Al substituting for Ru at the Σ3 (111)[1-10] symmetric tilt grain boundary in CsCl-type RuAl, 1.62 solute atoms per nm² by RPBE (remark: not checked against measurements) => segregation energy at the most favourable site relative to the corresponding bulk RuAl site, negative if bound -0.57 eV